Simulation summary

At the rev-vdW-DF2 level, CH3CCH(ads) on IrAl(110) with Al/Ir termination shows a ΔZPE of adsorption of 0.08 eV, a net Bader charge of the adsorbate of -0.97 e, a ΔΦ upon adsorption (1 adsorbate per 1.02 nm²) of -0.55 eV and a highest unscaled harmonic adsorbate frequency ω_max of 3005 cm⁻¹.

At the RPBE//rev-vdW-DF2 level, the reaction Al(CH3)ClF* → Al(CH3)Cl* + F* on Al-terminated RuAl(100) shows a transition-state energy relative to the adsorbed reactant of 0.90 eV and an Ea,app (from the gas-phase reactant) of -0.65 eV.

At the rev-vdW-DF2//r2SCAN+rVV10 level, the etch step (*Si)2(*SiCl)SnCl + HCl(g) → (*Si)(*SiCl)SnCl2 + *SiH (HCl breaking the Sn-Si back bond; Sn in place of the reacting Si atom) on Si(100)-(2×1), with one Cl on each dimer atom (1.18 nm² cell) (remark: not checked against measurements) shows a reactant adsorption energy (negative if bound) of -0.19 eV and an E(product) − E(separated reactants) of 0.18 eV.

At the ωB97M-V/SMD//B3LYP-D4 level, Si-Cl bond scission by H3PO4 in the halogen-etched Si model cluster Si(SiH3)3-Cl in water (plus 3 explicit H2O, etchant conc. 1 M, proceeding associatively) (remark: this method missed its lab check) shows an electronic energy of the entrance-channel complex relative to the separated-reactant asymptote of -38.7 kJ mol⁻¹, a TS1 electronic energy relative to the free reactants (Si-O bond forms) of -39.1 kJ mol⁻¹, an adduct-intermediate electronic energy measured from the reactants at infinite separation of -47.4 kJ mol⁻¹ and an electronic energy change from the isolated reactants to the product complex of -42.3 kJ mol⁻¹.

According to r²SCAN, a Ga atom (bonded to 5 O; to 4 O without the defect; 2.75 Å from the defect) at interstitial H (charge -1; as H on metal; nearest metals In at 1.8 Å, Zn at 1.9 Å, Ga at 2.7 Å, In at 2.9 Å and In at 3.3 Å) in a-In–Ga–Zn–O with cation ratio In:Ga:Zn = 3:1:1 (remark: not checked against measurements; a learned potential made the glass; usually not the lowest form at this charge; without the cell's charged background, about 0.2 eV higher per unit of positive charge; with the core hole its sign may differ) has a Ga 1s binding energy shift without final-state effects, relative to the Ga average in the defect-free film of 0.50 eV and an initial-state Ga 1s core-level binding energy shift relative to the same atom in the defect-free structure of 0.10 eV.

At the rev-vdW-DF2//r2SCAN+rVV10 level, the reaction N-AlMeCl* + NH2 → N-AlCl(CH2)* + NH3 (hydrogen abstraction by a radical; following N-H* + AlMe2Cl → N-AlMeCl* + CH4; the grafted Al is bonded to one N and one NH2 of the surface) on AlN(10-10), with one NH2 on each top Al and one H on each top N (0.93 nm² cell) (remark: not checked against measurements) shows an E(separated products) − E(separated reactants) of -0.52 eV, an E(adsorbed products before desorption) − E(separated reactants) of -0.77 eV and an energy required to desorb the gaseous product of 0.25 eV.

According to B3LYP-D4/C-PCM, the second intermediate in the aqueous cleavage of the Si-O bond of Si(OH)F2-OSi(OH)3 (a cluster model of SiO2) by HF with H3O⁺ (3 further explicit waters, etchant at 1 mol/L, its parts already together, associative path; at this point: adduct) has a distance between the central Si and the leaving O of 1.873 Å.

According to r2SCAN+rVV10, the reaction C3H9OSi* + H2 → C3H10OSi + H* at a full inhibitor layer of chlorotrimethylsilane (bound by SiMe3Cl + H* → SiC3H9* + HCl; 2.7 per nm²) on OH-terminated amorphous Al2O3 (7.2 OH nm⁻²) (surface cell area 1.11 nm²) (remark: this method missed its lab check on layers' densities and losses; one patch of a glass that a learned potential made; the slab has a lower form) has an activation barrier relative to the adsorbed state of 1.69 eV and a transition-state energy relative to the separated reactants of 1.62 eV.

According to ωB97M-V/SMD//B3LYP-D4, the aqueous-phase reaction Si(SiH3)(SnH3)(OH)-SiH3 + F⁻ (Si–Si cleavage, SiGeSn cluster model) (plus 3 explicit H2O, etchant conc. 1 M, proceeding associatively) (remark: this method missed its lab check) has a gas-phase electronic energy term in the Gibbs free energy barrier ΔG‡ at 25 °C of -72.8 kJ mol⁻¹, a ΔΔG‡_solv (continuum model, 25 °C) of 81.6 kJ mol⁻¹, a ZPE correction to the activation free energy at 25 °C of 4.1 kJ mol⁻¹, a thermal enthalpy term ΔH‡_therm of the Gibbs energy of activation at 25 °C of 0.2 kJ mol⁻¹ and a contribution of the entropy of activation to ΔG‡ at 25 °C (−TΔS‡) of 55.0 kJ mol⁻¹.

At the RPBE//r2SCAN+rVV10 level, the reaction Hf(hfac)2* + Hhfac(g) → Hf(hfac)3* + H* (on O) at a top Hf atom (originally bonded to 6 O) on adsorbate-free m-HfO2(-111) (1.31 nm² supercell) (remark: not checked against measurements; a state may be metastable; crowded by its periodic images; the last uptake includes an O atom's return to its site) shows a reaction energy ΔE for taking up the ligand of 1.37 eV.

At the harmonic transition-state theory on optB88-vdW//rev-vdW-DF2 level, SiF2I(ads) → SiFI(ads) + F(ads) on NiSi(010) (Ni/Si termination, b < a < c) (remark: the same calculation in rev-vdW-DF2 missed its lab check on barriers) shows a base-10 logarithm of the forward reaction rate constant in s⁻¹ at 200 °C of 8.1, a base-10 logarithm of the forward reaction rate constant in s⁻¹ at 300 °C of 8.9, a base-10 logarithm of the forward reaction rate constant in s⁻¹ at 400 °C of 9.5 and a log₁₀(k_−1/s⁻¹), reverse step, per site with θ = 1 for each reacting adsorbate, T = 300 °C of 3.9.

At the LAK level, Ir2ZnB2 in I4/mmm (r2SCAN structure) shows a ρ₀λ product along a (constant mean free path approximation) of 28.6 ×10⁻¹⁶ Ω m², a resistivity–mean free path product for transport along c, constant-λ approximation of 152 ×10⁻¹⁶ Ω m² and a ρ·λ (constant-MFP model, with ρ taken as 3/Tr σ) of 39.3 ×10⁻¹⁶ Ω m².

According to r2SCAN on r2SCAN+rVV10 geometries, a B atom (in BCl2; bonded to 2 Cl, and to C of the surface) of reacted BCl3 (split into CH3BCl2 (with CH3 from the slab, with no bond to the surface) and Cl (on Si)) on amorphous SiO2 bearing 4.1 silicon-bound CH3 groups per square nanometer (0.69 nm⁻² coverage) (remark: one small patch, and a learned potential made the glass; other products may be lower) has a ground-state QTAIM charge of B of 2.02 e, a final-state partial charge on B from Bader analysis, including the charge of the core hole of 0.46 e and a Bader electrons gained by the adsorbate upon core-hole creation (overestimates the charge transfer) of 1.05.

According to rev-vdW-DF2, SiCl3F(ads) → SiCl2F(ads) + Cl(ads) on hexagonal MoSi2(10-11) (Si termination) (remark: not checked against measurements) has a ΔE_rxn (species adsorbed separately) of -0.86 eV.

At the r2SCAN-D4/SMD//B3LYP-D4 with no outer waters level, the complexation reaction [TiO(OH)4]²⁻ + C2H5NO2 = [TiO(C2H4NO2)(OH)3(H2O)]²⁻ in water (ligand, in any protonation state: glycinate) (remark: not checked against measurements, and ωB97M-V/SMD's mean absolute error on binding constants is 8.1 log units) shows a common logarithm of the reaction equilibrium constant at 25 °C of 2.8.

According to r2SCAN+rVV10, an O atom (bonded to C; one of 6 alike) of intact adsorbed dicobalt hexacarbonyl tert-butylacetylene on Ir(111) surface with a 1/4 ML (2×2) oxygen overlayer in fcc hollow sites (0.98 nm⁻² coverage) (remark: at best metastable, as a reacted form is lower) has an interatomic distance between bonded O and C atoms of 1.14 Å and a Δz above the uppermost heavy atom of the adsorbate-free surface of 5.3 Å.

According to harmonic transition-state theory on optB88-vdW//rev-vdW-DF2, the reaction Mo((CH3)3CN)2(N(CH3)2)2* + H* → Mo((CH3)3CN)2(N(CH3)2)* + HN(CH3)2* on Mo(110) (remark: the same calculation in rev-vdW-DF2 missed its lab check on barriers; only an estimate, as no saddle converged) has a log10 of the forward rate constant in site⁻¹ s⁻¹ at 200 °C and unit coverages of -3.8, a log10 of the forward rate constant in site⁻¹ s⁻¹ at 300 °C and unit coverages of -0.8, a log10 of the forward rate constant in site⁻¹ s⁻¹ at 400 °C and unit coverages of 1.4 and a log₁₀(k_−1/s⁻¹), reverse step, per site with θ = 1 for each reacting adsorbate, T = 300 °C of -3.1.

At the LAK on r2SCAN geometries level, an O atom (bonded to 1 Ga and 3 Zn; 2.66 Å from the defect) at interstitial H (charge -1; as H on metal; nearest metals Zn at 1.6 Å, Ga at 2.6 Å, Zn at 2.6 Å, Zn at 3.0 Å and Ga at 3.1 Å) in a-Ga-Zn-O (cation ratio Ga:Zn = 1:1) (remark: such values missed their lab check; a learned potential made the glass; usually not the lowest form at this charge) shows a ¹⁷O quadrupole coupling C_Q (eQV_zz/h) of 1.88 MHz.

According to r2SCAN+rVV10//rev-vdW-DF2, the reaction Mo(NH2)F* → Mo(NH2)* + F* on Mo/N-terminated β-Mo2N(001) (remark: the same calculation in rev-vdW-DF2 missed its lab check; the program warned about an electronic state) has a transition-state energy relative to the adsorbed reactant of 1.04 eV.

According to r2SCAN ΔSCF, the O atom (of those within 4 Å) whose 1s level changes most at an O vacancy (charge +2) in low-density amorphous structure of InGaZnO4 at 5.24 grams per cubic centimetre (remark: not checked against measurements; a learned potential made the glass; some sites aren't minima in HSE06; most sites include a lasting rearrangement of the glass) has an O 1s XPS BE shift variability between sites (1 SD, n = 32) of 0.56 eV.

According to HSE06 on r2SCAN geometries, an In atom (neighbours O at 2.13, 2.14, 2.16, 2.23 and 2.23 Å; nearest metal Zn at 3.09 Å; 2.7 Å from the defect) at an O vacancy (charge +1; the missing O was bonded to 4 In; nearest metals In at 2.2 Å, In at 2.3 Å, In at 2.4 Å and In at 2.7 Å) in a-In–Ga–Zn–O with cation ratio In:Ga:Zn = 10:1:1 (remark: a learned potential made the glass; it may ionize in a larger cell; this form is never the stable one in HSE06) has a s contribution to the local spin moment in the PAW sphere of 0.011 electrons, a np↑ − np↓ within the atomic PAW sphere of 0.001 electrons and an atomic d spin population ρd within the PAW radius of 0.000 electrons.

At the r²SCAN level, an extra Ru atom in amorphous Ru80P20 (relaxed from the largest voids, mean over sites) (remark: this method missed its lab check; a learned potential made the glass; single hops understate the barrier to diffusion) shows a lowest single-hop migration barrier of 1.35 eV.

According to PBE0-D3(BJ), the gas-phase reaction Al(N(CH3)2)2Br → AlH(N(CH3)2)Br + CH3NCH2 (remark: not checked against measurements) has an enthalpy change for the reaction at 298 K of 174.7 kJ mol⁻¹ and an entropy of reaction at 298 K and 1 bar of 172 J/(mol K).

According to G₀W₀@r2SCAN + r2SCAN relaxation energies, Co on B's site in BN in F-43m (remark: less sure for a partly filled d or f shell; the host's gap may be too narrow; not converged with the cell's size; not checked against measurements) has a (1+/2+) level relative to the valence band maximum of 0.72 eV.

According to r2SCAN-D4/SMD//B3LYP-D4, the aqueous Ge(OH)3-SiH3 + F⁻ reaction (Ge–Si cleavage, SiGe cluster model) (plus 3 explicit H2O, etchant conc. 1 M, proceeding associatively) (remark: this method missed its lab check; the change with temperature is unreliable; ωB97M-V's barriers for Ge and SiGe are far above those from measured etch rates) has a log10 of the per-bond transition state theory rate in s⁻¹ at 80 °C in 1 M etchant of -8.7.

According to r2SCAN+rVV10, fluorinated bixbyite In2O3(111), with 3.4 bridging F per nm², after adsorbing 2.3 HF per nm² (1.78 nm² cell) (remark: a rebuilt layer, which a real surface needn't reach) has a pre-modification mean Bader charge of surface O that becomes bonded to 1 added H of -1.25 e, a q_O from Bader analysis, averaged over surface O with 1 bonded added H, after modification of -1.26 e, a ⟨d(O–In)⟩ of the intact back bonds before modification for surface O bonded to 1 of the added H atoms of 2.151 Å and a dbb(O–In), mean over intact back bonds, after modification, surface O bonded to 1 added H of 2.182 Å.

According to r²SCAN, a Gd dopant on a C site (GdC) in 3C-SiC in F-43m, #216 (relaxed off-site Gd configuration, +3 charge state) has an on-site force constant of Gd along the softest direction of 8.4 eV/Å², a middle eigenvalue of the on-site force-constant matrix of Gd of 20.0 eV/Å² and a largest eigenvalue of the on-site force-constant matrix of Gd of 31.7 eV/Å².

At the r2SCAN+rVV10 level, the reaction N-H* + SiMe3(NMe2) → N-SiMe3* + HNMe2 (first ligand exchange) on GaN(10-10) surface terminated by one NH2 per top-layer Ga and one H per top-layer N (0.99 nm² supercell) shows a qB(reacting H, TS) of 0.48 e and a qB(reacting Si, TS) of 2.95 e.

According to r2SCAN+rVV10, rutile TiO2 with 1 Mg_Ti and 1 V_O per 12-f.u. cell (lowest-energy config. found, stress = 0, SG Pm, ideal rutile axes a ≤ b) (remark: not checked against measurements; the cell is polar, so this may be a frozen ferroelectric's response; undoped rutile TiO2 comes out much too soft; includes local shifts around the defects) has an ionic polarisation (point-charge model, formal valences) of 10.7 μC cm⁻².

According to RPBE//rev-vdW-DF2, CH2C(CH)N(ads) → CH2CCH(ads) + N(ads) on Al-terminated θ-phase CuAl2(001) (remark: not checked against measurements; the surface itself rearranges) has a ΔE_rxn (species adsorbed separately) of -0.62 eV.

According to rev-vdW-DF2, a layer of adsorbed CH3O on Si/Ti-terminated C54-phase TiSi2(131) (lattice parameters a < b < c) (supercell area of 1.11 nm²) (remark: not checked against measurements; at best metastable in rev-vdW-DF2) has an integral formation energy per adsorbate at 11.8 nm⁻² coverage, vs. CH4(g), H2O(g) and H2(g) of 0.55 eV.

According to r2SCAN+rVV10, the reaction Si-N + HF → Si-F + H-N of one molecule with one Si-N bond in Si3N4 in non-crystalline form (attack on the Si of an SiN4 unit at one 1.78 Å bond chosen for a low saddle point, leaving N shared by 3 Si at 116° and 125° to that bond) (remark: this method missed its lab check on reaction energies; a learned potential made the glass; the attacked bond doesn't fully break) has an energy change on reaction, starting from the free gas and the gas-free glass (negative when favoured) of -0.44 eV.